{"compound": "gas-phase reaction SiF₄ + CH₃OH → SiF₃OCH₃ + HF", "method": "ωB97X-D3(BJ)", "new Si–O bond length in the first product [Å]": 1.60, "MBO of the newly formed Si–O bond in product 1": 1.29, "q_Hirshfeld(Si) in product 1 [e]": 0.64, "length of the new hydrogen–fluorine bond in the second reaction product [Å]": 0.93, "Mayer bond index for the H-F bond formed in the second product": 0.97}
{"compound": "amorphous SiO₂ with a methylated surface, used as a model of SiOCH, having 2.8 Si-CH₃ and 1.4 OH per square nanometer", "system": "tricarbonyl(2,3-dimethylbutadiene)ruthenium adsorbed on a full inhibitor layer of acetic acid (bound by AcOH + OH* → C2H3O2* + H2O; 0.7 per nm²), 1.45 nm² cell, gas at 10 Pa", "method": "transition-state theory on optB88-vdW//r2SCAN+rVV10", "remark": "not checked against measurements; one patch of a glass that a learned potential made; the slab may have a lower form; with estimated vibrations", "log10 of the equilibrium site occupancy (fraction of sites) by the intact molecule at 250 °C, neglecting reactions": -7.3}
{"compound": "P21/c monoclinic ZrO₂ with 6.25% Al and 6.25% Gd cation-site substitution and 3.12% compensating O-site vacancies", "system": "stress-free, one quasi-random Zr28Al2Gd2O62 cell", "method": "DFT (LDA)", "direction-averaged clamped-strain static permittivity": 19.2, "lowest principal static dielectric constant at constant strain": 16.7, "intermediate principal value of the clamped static dielectric tensor": 19.9, "greatest principal value of the static relative permittivity tensor at zero strain change": 20.9}
{"compound": "amorphous phase of In-Ga-Zn-O with 1:3:6 cation stoichiometry", "system": "Ga atom (bonded to 4 O; 3.05 Å from the defect) at interstitial H (charge -1; as H on metal; nearest metals Zn at 1.7 Å, Zn at 1.7 Å, Ga at 2.6 Å, Zn at 2.7 Å and Ga at 3.0 Å)", "method": "LAK on r2SCAN geometries", "remark": "such values missed their lab check; a learned potential made the glass; usually not the lowest form at this charge", "quadrupole interaction constant C_Q of the ⁷¹Ga nucleus [MHz]": -22.3}
{"compound": "amorphous In-Ga-Zn oxide (In:Ga:Zn = 2:2:1)", "system": "O atom (bonded to 1 In, 1 Ga and 1 Zn; 3.11 Å from the defect) at interstitial H (charge -1; as H on metal; nearest metals In at 1.7 Å, Ga at 2.5 Å, Ga at 2.6 Å, Zn at 3.2 Å and Ga at 3.3 Å)", "method": "LAK on r2SCAN geometries", "remark": "such values missed their lab check; a learned potential made the glass; usually not the lowest form at this charge; includes a lasting rearrangement of the glass", "NQCC C_Q for ¹⁷O [MHz]": 4.07}
{"compound": "Fe", "space_group": "Im3̄m, No. 229", "method": "DFT (PBEsol)", "lattice parameter a [Å]": 2.788, "lab value": "a = 2.86 Å (bcc, 298 K)"}
{"compound": "the first intermediate in the aqueous cleavage of the Si-Ge bond of SiHF2-GeH3 (a cluster model of SiGe) by HF2⁻", "system": "3 further explicit waters, etchant at 1 mol/L, associative path; at this point: adduct", "method": "ωB97M-V/SMD//B3LYP-D4", "Wiberg bond index of the Si–Ge bond to the leaving group": 0.91, "intrinsic atomic orbital partial charge on the central silicon atom [e]": 1.38, "IAO charge q(Ge) of the leaving atom [e]": 0.12}
{"compound": "hydrogen interstitial (H_i) in amorphous In-Zn oxide with In:Zn = 2:1", "system": "168-atom sample no. 7", "method": "HSE06 (relaxed in HSE06)", "remark": "a learned potential made the glass; the activation energy is too high, to judge by measurements", "long-range diffusion barrier relative to the most stable site, q = +1 [eV]": 1.39}